Simulation summary

compound & functional & d(Al_ads–Mo_surf), shortest [Å] & d(C_ads–Mo_surf), shortest [Å] & r(Al–C) within the adsorbate [Å] & r(C–H) within the adsorbate [Å] \\
\hline
Al(CH3) adsorbed on Mo(111) & rev-vdW-DF2 & 2.62 & 2.28 & 2.21 & 1.11 \\